rev-vdW-DF2 predicts that COOH adsorbed on Ru(0001) precovered with 0.6 cymene per nm² (1.59 nm² cell, cymene: p-cymene) has a shortest bond from adsorbate O to surface Ru of 2.17 Å, a shortest bond from adsorbate C to surface Ru of 2.03 Å, a longest O-C bond length within the adsorbate of 1.35 Å and a O-H bond length within the adsorbate of 0.98 Å.
PBEsol on r2SCAN geometries predicts that interstitial Mg in amorphous TaN (relaxed from the largest voids, mean over sites) (remark: the same calculation in r2SCAN missed its lab check; a learned potential made the glass; some hops end in hardly any well; single hops understate the barrier to diffusion) has a barrier of the easiest single hop of 1.84 eV.
PBEsol on HSE06 geometries gives a pair made of Cl replacing C and B replacing C in 4H-SiC (4H polytype, charge +1, spin 1/2, on the hexagonal site of C and the quasi-cubic site of C, about Cs symmetry, nucleus: Si with 4 C at 1.88 to 1.91 Å and 1 Si at 2.61 Å, 2.61 Å from the atom with the most spin) a net spin on the atom (in its Voronoi cell) of 0.050 electrons.
PBEsol on r2SCAN geometries gives Os replacing Au in Al2Au (space group Fm-3m) (rich limits set by the pure elements or spontaneous vacancies, ignoring other compounds) (remark: not checked against measurements) a solution energy (Au-rich, Os from bulk Os) of 0.77 eV and a solution energy (Al-rich, Os from bulk Os) of -0.58 eV.
HSE06 on r2SCAN geometries predicts that a Ga atom (bonded to 4 O; 2.40 Å from the defect) at an O vacancy (charge +2; the missing O was bonded to 1 In and 2 Ga; nearest metals Ga at 2.3 Å, Ga at 2.4 Å, In at 2.6 Å, Zn at 2.8 Å and Ga at 3.1 Å) in amorphous 2:3:1 indium-gallium-zinc oxide (remark: such values missed their lab check; a learned potential made the glass; includes a lasting rearrangement of the glass) has a quadrupole coupling C_Q of ⁷¹Ga of 17.2 MHz.
ωB97M-V/SMD//B3LYP-D4 gives the aqueous cleavage of the Si-O bond of Si(OSiH3)2(O⁻)-OSiH3 (a cluster model of SiO2 in an alkali) by HF2⁻ (3 further explicit waters, etchant at 1 mol/L, associative path) (remark: this method missed its lab check; continuum solvation is poor at so high a charge) a Gibbs energy of the reactant complex relative to the separated reactants (25 °C) of -0.4 kJ/mol, a Gibbs energy of the first transition state relative to the separated reactants (Si-F forms, 25 °C) of 11.8 kJ/mol, a Gibbs energy of the intermediate relative to the separated reactants (adduct, 25 °C) of -8.2 kJ/mol, a Gibbs energy of the second transition state relative to the separated reactants (Si-O breaks, 25 °C) of 42.8 kJ/mol and a Gibbs energy of the product complex relative to the separated reactants (25 °C) of 8.7 kJ/mol.
HSE06 on r2SCAN geometries predicts that In-site Ge at the 30° P-core Shockley partial in InP (space group F-43m) (Burgers vector 1/6⟨112⟩, line along ⟨110⟩, glide plane (111), core structure: glide set, with its core atoms paired along the line, one defect per 16.7 Å of line) (remark: the same calculation in r2SCAN missed its lab check in Si; includes the potential of a charged line, which depends on the cell) has a binding energy to the dislocation (positive if they attract, Fermi level 0.55 eV above the valence band) of 0.17 eV and a binding energy to the dislocation (positive if they attract, Fermi level 1.29 eV above the valence band) of 0.58 eV.
PBEsol on r2SCAN+rVV10 geometries gives La(Hf) substitutional point defect at the 180° domain wall with (010) wall plane in FE orthorhombic Pca2_1 HfO2 (with the tetragonal pattern kept and the polar layers in register, at +1% biaxial strain across the polar axis, charge -1, defect at (0, 0, 0) of the non-polar parent's cell, one defect per 53 Å² of wall) (remark: not checked against measurements; uncorrected for its images' field, which can attract the wall) a binding energy to the wall (positive if they attract) of 0.221 eV and a size of its energy difference between the two domains of 0.000 eV.
rev-vdW-DF2 gives the band of the O-H stretch of hydrogen-bonded OH bonded to two Zr (2 modes per cell) at the reacting site before the step O-H* + HfCl4 → O-HfCl3* + HCl on hydroxylated (001) surface of monoclinic ZrO2 with 7.5 bridging OH groups per nm² (1.1 nm² cell) a mean length of the stretching bonds of 0.988 Å.
DFT-HSE06 predicts that F on O's site next to O on N's site in Si2N2O (space group Cmc21) (charge +1, spin 1/2, about C1 symmetry, nucleus: F with 1 Si at 1.66 Å, part of the defect, 2.15 Å from the atom with the most spin) (remark: this charge is never the stable one) has a net spin on the atom (in its Voronoi cell) of 0.122 electrons, a net s spin on the atom (in its PAW sphere) of 0.010 electrons and a net p spin on the atom (in its PAW sphere) of 0.057 electrons.
LDA on r2SCAN+rVV10 geometries predicts that an unsupported (101) thin film of I41/amd anatase TiO2 with a thickness of 6 metal-atom layers (2×1 cell, bare, doped with 1 Ca for Ti and 1 O vacancy per 39 Å² cell, dopants in the second cation layer) (remark: the same calculation in r2SCAN+rVV10 missed its lab check) has a segregation energy from the film's middle (negative if favorable) of -0.084 eV per Ca.
DFT-HSE06 predicts that Pt replacing Ga in zinc-blende GaAs (charge +1, spin 1, about Cs symmetry, nucleus: As with 1 Pt at 2.43 Å and 3 Ga at 2.46 to 2.50 Å, 2.43 Å from the atom with the most spin, mean of 2 alike) (remark: the ground state is unsure; sensitive to the k-mesh; the isotropic part lacks core polarization; in a test radical the isotropic part was over 25% off the all-electron value) has an isotropic ⁷⁵As hyperfine coupling a of 48.8 MHz and an axial ⁷⁵As hyperfine coupling b (A∥ = a + 2b) of 29.1 MHz.
r2SCAN on HSE06 geometries predicts that a pair made of Sc replacing Al and B replacing Al in wurtzite AlN (space group P63mc) (charge -1, spin 1/2, about C1 symmetry, nucleus: Al with 4 N at 1.82 to 1.90 Å, 3.25 Å from the atom with the most spin) has a quadrupole coupling eQVzz/h of ²⁷Al of -4.29 MHz and a net spin on the atom (in its Voronoi cell) of 0.012 electrons.
DFT-r2SCAN predicts that cleavage along the (110) plane of ZrN (space group Fm-3m) (with a stepped cut in a cell of 4.59 × 6.49 Å) (remark: not checked against measurements; r2SCAN probably overstates the clean faces' magnetism) has a relaxed work of separation (both faces together, for the lowest structure found in r2SCAN) of 4.51 J/m².
HSE06 ΔSCF on r2SCAN+rVV10 geometries gives a surface O atom (bonded to O and 4 La; 2.2 Å below the adsorbate-free surface's top heavy atom) beside reacted F2 (split into 2 × F (on La)) on pristine (0001) facet of hexagonal-phase La2O3 (coverage 0.83 per nm²) (remark: its lab check passed, but had no case like this; the substrate's O line converged slowly; other products may be lower; a little less sure, as it converged slowly) a core-level O 1s binding-energy shift (relative to the substrate's own line) of 3.16 eV.
RPBE gives a single bismuth atom on the (110) face of aluminum (remark: the same calculation in r2SCAN+rVV10 missed its lab check on barriers) a hopping diffusion barrier in the easiest direction of 0.576 eV, a hopping diffusion barrier in the second easiest direction of 0.612 eV and a barrier for exchange with a surface atom of 0.639 eV.
LDA + Landauer transport predicts that Mn at the Σ3 (112)[1-10] symmetric tilt grain boundary in fcc Ir (substituting for Ir, 2.76 solute atoms per nm²) (remark: the same calculation in r2SCAN missed its lab check on pure metals' clean boundaries; what a magnetic solute adds depends strongly on the functional; may not be converged) has a specific resistance added to the clean boundary's of 0.073 fΩ m², a specific resistance of 0.630 fΩ m², a mean electron reflection probability of 56.0 % and a Landauer conductance per area of 0.8888 ×10¹⁵ S/m².
rev-vdW-DF2 gives an ordered monolayer of the amine C8H19N (R-NH2 → RNH2*, R = octyl) on bare WC(0001), ending in W (4.55 molecules per nm², 1 per cell) (remark: not checked against measurements) a reaction energy per molecule (from the uncoated surface and the gas, negative if favourable) of -1.73 eV, a reaction energy per area (from the uncoated surface and the gas, negative if favourable) of -7.9 eV/nm² and a work function of the uncoated surface of 5.12 eV.
binary-encounter-Bethe (BEB) theory on G0W0 levels//ωB97X-D3(BJ) predicts that gaseous GaEtCl (name: chloro(ethyl)gallium) (remark: not checked against measurements) has an electron energy at the peak of the ionization cross section of 70 eV.
DFT-r2SCAN predicts that an O atom (bonded to 2 Ga and 1 Zn; 2.89 Å from the defect) at an O vacancy (charge 0; the missing O was bonded to 2 Ga and 1 Zn; nearest metals Ga at 1.5 Å, Ga at 1.6 Å, Zn at 2.4 Å, Zn at 3.1 Å and Ga at 3.2 Å) in amorphous Ga-Zn-O with Ga:Zn = 2:1 (remark: not checked against measurements; a learned potential made the glass; with the core hole its sign may differ) has an initial-state O 1s binding-energy shift (relative to its element's mean in the defect-free film) of 0.09 eV and an initial-state O 1s binding-energy shift (relative to the same atom without the defect) of -0.23 eV.
LAK on r2SCAN geometries gives an O atom (bonded to 3 In and 1 Zn; 3.87 Å from the defect) at an O vacancy (charge 0; the missing O was bonded to 1 In and 3 Zn; nearest metals In at 1.9 Å, Zn at 2.0 Å, Zn at 2.3 Å, Zn at 2.4 Å and In at 2.9 Å) in amorphous In-Zn-O with In:Zn = 1:1 (remark: such values missed their lab check; a learned potential made the glass; it may ionize in a larger cell) a quadrupole coupling C_Q of ¹⁷O of -2.88 MHz.
optB88-vdW//rev-vdW-DF2 predicts that H2 adsorbed on Si-terminated Mo3Si(110) precovered with 17.7 H per nm² (1.35 nm² cell) (remark: the same calculation in rev-vdW-DF2 missed its lab check on clean surfaces; an adsorbed state may be short-lived; the search may have missed a lower arrangement of the layer) has an adsorption energy (negative if bound) of -0.10 eV and a change in adsorption energy from the clean surface (positive if weaker) of 0.22 eV.
DFT-r2SCAN predicts that Ir replacing Al in Al3GaP4 (space group P-43m) (an ordered alloy) (remark: the spin is unsure) has a unpaired electrons (charge +2) of 0.0, a unpaired electrons (charge +1) of 1 and a local moment on the Ir atom (charge +1, in its PAW sphere) of 0.36 μB.
HSEsol predicts that a pair made of Zn replacing Ga and F replacing O in beta-Ga2O3 (space group C2/m) (in its lowest form at each charge) (remark: the supercell may bias an open shell's anisotropy; not checked against measurements) has a lowest principal value of the elastic dipole (positive if it expands the crystal) (charge +1, Fermi level at the valence band top) of 1.4 eV, a middle principal value of the elastic dipole (positive if it expands the crystal) (charge +1, Fermi level at the valence band top) of 6.7 eV and a highest principal value of the elastic dipole (positive if it expands the crystal) (charge +1, Fermi level at the valence band top) of 7.2 eV.
HSE06 on r2SCAN geometries predicts that an In atom (bonded to 5 O at 2.07 to 2.26 Å) in amorphous 4:1:1 indium-gallium-zinc oxide (defect-free, quenched sample 7) (remark: such values missed their lab check, which had only other elements; a learned potential made the glass) has a quadrupole coupling C_Q of ¹¹⁵In of -146 MHz.
rev-vdW-DF2 predicts that the band of the W-C stretch of CH bonded to two C and W (mixed with the skeletal bend at CH bonded to two C and three W; bend of CH bonded to two C and W; the higher in wavenumber of 2 such; one mode per cell) at the reacting site after the step RuCp2 → Ru(C5H5)* + C5H5* on W(110) with no preadsorbed species (1.1 nm² cell) (remark: the product may have lower forms) has a mean length of the stretching bonds of 2.161 Å.
RPBE on rescaled rev-vdW-DF2 geometries gives Zr substituting for one Si atom at a depth of 0.4 Å in Sc-terminated ScSi(010) (axes c < a < b) (remark: the same calculation in rev-vdW-DF2 missed its lab check on pure metals; not fully relaxed; reference state: run without spin, though it may be magnetic) a segregation energy (from the like site 5.4 Å deep, negative if this site is favored) of -0.72 eV.
harmonic transition-state theory on r2SCAN+rVV10//rev-vdW-DF2 predicts that the reaction Rh(MeCp)(chd)* + O* → Rh(cyclo[C(CH2)CHCHCHCH])(chd)* + OH* on Rh(100) (chd: 1,3-cyclohexadiene) (remark: the same calculation in rev-vdW-DF2 missed its lab check on barriers; an adsorbate's ring lies on the surface, and has nearly left its metal) has a log10 of the backward rate constant in s⁻¹ (300 °C, per site at unit coverages) of -22.6.
DFT-r2SCAN gives interstitial C in Nb2N (space group P-31m) (most stable site, C takes a site of N and pushes that atom out, C next to 6 Nb, host N displaced off the lattice sites, C taken from diamond) (remark: not checked against measurements; the lowest interstitial has a host atom off its site, which may take a high barrier to reach; in the undisturbed crystal it would dissolve less, bind to vacancies more strongly and perhaps move faster) a solution energy (without zero-point energy) of -0.59 eV.
r2SCAN with half a core hole predicts that an O atom (neighbours Ga at 1.93 Å (which has 6 O), In at 2.09 Å (5 O), In at 2.12 Å (6 O)) in amorphous In-Ga-O with In:Ga = 1:1 (defect-free, quenched sample 5, 1 eV broadening, energy scale calibrated to ZnO's measured peak) (remark: such values missed their lab check; a learned potential made the glass) has an onset of the O K-edge absorption (where the cross-section reaches 0.25 Mb) of 531.28 eV, a centroid of the O K-edge absorption (over 528 to 548 eV) of 538.65 eV, a peak energy of the O K-edge absorption (1st of 3 peaks) of 533.3 eV, a peak energy of the O K-edge absorption (2nd of 3 peaks) of 534.8 eV and a peak energy of the O K-edge absorption (3rd of 3 peaks) of 541.3 eV.
optB88-vdW//rev-vdW-DF2 predicts that the reaction Al(N(CH3)3)* → Al* + N(CH3)3* on Al-terminated NiAl(100) (remark: the same calculation in rev-vdW-DF2 missed its lab check) has an activation barrier from the adsorbed reactant of 0.84 eV.
DFT-PBEsol gives Na-doped wurtzite ZnO with 4.17% cation substitution and compensating O vacancies on 2.08% of O sites (stress-free, one quasi-random Zn46Na2O47 cell, uniform polarization reversal through the layered hexagonal structure) (remark: the same calculation in r2SCAN+rVV10 missed its lab check; real films switch at far lower fields) an intrinsic coercive field from the path's steepest slope (forward) of 17.4 MV/cm and an intrinsic coercive field from the path's steepest slope (backward) of 18.3 MV/cm.